Calculated properties

[r²SCAN+rVV10] isolated slab with 4 metal-atom layers built from bulk ferroelectric Pca21 ZrO₂ in the (100) orientation, P ∥ c, 2 H₂O(ads) per face, 26 Å² cell (remark: not checked against measurements; sensitive to the arrangement of H; the k-mesh can miss a band edge): electron affinity measured from the bulk E_C to the mean of the two surface vacuum levels = 1.90 eV
[HSE06 on r²SCAN+rVV10 geometries] isolated slab with 6 metal-atom layers built from bulk P42/nmc HfO₂ in the (110) orientation, planes indexed using lattice constants 3.6, 3.6, 5.2 Å, after adsorption of 2 HF on each face of the 26 Å² cell (remark: not checked against measurements; it may have no barrier to the lower form; sensitive to the arrangement of H; only metastable; the k-mesh can miss a band edge): electron affinity measured from the bulk E_C to the mean of the two surface vacuum levels = 1.99 eV
[one-shot HSE06 on r²SCAN+rVV10 orbitals and geometries] isolated slab with 5 metal-atom layers built from bulk ferroelectric Pca21 Hf₀.₅Zr₀.₅O₂ in the (111) orientation, P_s along c, interleaved Hf and Zr atomic layers, double-sided HF adsorption, 1 per side per 45 Å² cell (remark: not checked against measurements; sensitive to the arrangement of H; the k-mesh can miss a band edge): electron affinity (EA) based on the bulk conduction band edge, on the face with positive polarisation charge = 2.10 eV, χ (bulk CBM, P⁻ surface) = 3.60 eV